DFT results

Q: What does r²SCAN give for Sr2Pb3Si3O11 in P-6?
A: The net magnetic moment is 0.00 μB per atom.

Q: What does r2SCAN+rVV10 give for KNa3Mg2Si2S8 in P222?
A: The net magnetic moment is 0.00 μB per atom.

Q: What does HSE give for chalcopyrite copper aluminum sulfide?
A: The net magnetic moment is 0.00 μB per atom.

Task: estimate the HSE result for half-Heusler ScRhTe.
Answer: net magnetic moment 0.00 μB per atom

Q: What does r²SCAN give for Ba2Zn5Ga3 in Amm2?
A: The net magnetic moment is 0.00 μB per atom.

Q: What does r²SCAN give for CuBO2 in I-42d?
A: The net magnetic moment is 0.00 μB per atom.

Q: What does r²SCAN give for Co3BeSi4 in R3m?
A: The net magnetic moment is 0.00 μB per atom.

Q: What does r²SCAN give for CaGdTiTaO7 in Imma?
A: The net magnetic moment is 0.00 μB per atom.

Task: estimate the r²SCAN result for K3AgWMo3O12 in R-3m.
Answer: net magnetic moment 0.00 μB per atom

Q: What does rev-vdW-DF2 give for RhSBr in Pmmn?
A: The net magnetic moment is 0.00 μB per atom.

Q: What does r2SCAN+rVV10 give for Zn2SnSiAs4 in I-42m?
A: The net magnetic moment is 0.00 μB per atom.

Task: estimate the HSE result for PtSiS in Pbca.
Answer: net magnetic moment 0.00 μB per atom

Q: What does r²SCAN give for BiInTe2 in R3m?
A: The net magnetic moment is 0.00 μB per atom.

Task: estimate the r²SCAN result for Cs14Rb4O7 in P-3.
Answer: net magnetic moment 0.00 μB per atom

Q: What does r2SCAN+rVV10 give for RbKSi6As6 in Pm?
A: The net magnetic moment is 0.00 μB per atom.

Task: estimate the r2SCAN+rVV10 result for BaCuSbF in P4/nmm.
Answer: net magnetic moment 0.00 μB per atom

Q: What does r²SCAN give for La2Sc2O5 in Pnma?
A: The net magnetic moment is 0.00 μB per atom.

Q: What does r²SCAN give for MgNbVIr3Sb3 in Cm?
A: The net magnetic moment is 0.00 μB per atom.

Task: estimate the r2SCAN+rVV10 result for Be5Te4S in C2.
Answer: net magnetic moment 0.00 μB per atom

Q: What does HSE give for CdGaAsS in Pmm2?
A: The net magnetic moment is 0.00 μB per atom.

Task: estimate the r²SCAN result for KIn2O3 in I4/mmm.
Answer: net magnetic moment 0.00 μB per atom

Q: What does r²SCAN give for Mg5SiO4 in R-3m?
A: The net magnetic moment is 0.00 μB per atom.

Task: estimate the r²SCAN result for NaLi3Be2F8 in Pmma.
Answer: net magnetic moment 0.00 μB per atom

Task: estimate the r2SCAN+rVV10 result for zinc iodate (Zn(IO3)2) in P2_1/c.
Answer: net magnetic moment 0.00 μB per atom